Crystal; Space group; System; measured; Functional; Result
MnSe4TiV; P1, #1; point defect Ru_Ti, 1/4 substitution; -; HSE06; "unit-cell edge length a 3.615 Å; lattice constant b 6.304 Å; lattice parameter c 7.121 Å; average distance from the dopant site to its 6 nearest neighbors 2.557 Å; ΔV_atom/V_atom -1.703 %"
barium indate; Pmm2, #25; point defect Cd_In (6-fold site), with 12.5% cadmium; -; r²SCAN; "unit-cell edge length a 4.112 Å; lattice constant b 8.705 Å; lattice parameter c 4.231 Å; average distance from the dopant site to its 6 nearest neighbors 2.231 Å; ΔV_atom/V_atom 0.212 %"
BiFO2Pb; P2_1/m, #11; -; -; PBEsol; "unit-cell edge length a 6.565 Å; lattice constant b 3.840 Å; lattice parameter c 7.685 Å"
Ag2Cu3Pd6; R-3m, #166; point defect Cd_Pd (next to 3 Ag and 9 Pd), with 16.7% cadmium; -; r²SCAN; "unit-cell edge length a 2.802 Å; average distance from the dopant site to its 12 nearest neighbors 2.859 Å; ΔV_atom/V_atom 2.966 %"
Pd9AgSn2; P4/mmm; Co substituting for Pd (site 2 of 4), 1 in 18; -; r²SCAN; "unit-cell edge length a 3.981 Å; lattice parameter c 11.94 Å; average distance from the dopant site to its 12 nearest neighbors 2.810 Å; ΔV_atom/V_atom -0.481 %"
RhSi3Y2; P6_3/mmc, #194; point defect Ta_Y (next to 12 Si), 1/8 substitution; -; r²SCAN; "unit-cell edge length a 8.103 Å; lattice parameter c 7.726 Å; average distance from the dopant site to its 12 nearest neighbors 2.989 Å; ΔV_atom/V_atom -3.867 %"
PdAu2Sn6; C2/m; -; -; r²SCAN; "unit-cell edge length a 13.21 Å; lattice constant b 4.977 Å; lattice parameter c 9.362 Å; volumetric mass density 8.582 g/cc; nearest-neighbor distance averaged over all atoms 2.764 Å; lattice angle β of the conventional cell 130.3 °"
Al2O5Si; Cmcm, #63; -; Al2O5Si (andalusite, Pnnm): density = 3.16 g/cm³ (printed as specific gravity); r²SCAN; "unit-cell edge length a 3.530 Å; lattice constant b 9.182 Å; lattice parameter c 9.083 Å; volumetric mass density 3.656 g/cc; nearest-neighbor distance averaged over all atoms 1.774 Å; average distance between Al and its 6 nearest neighbours 1.918 Å"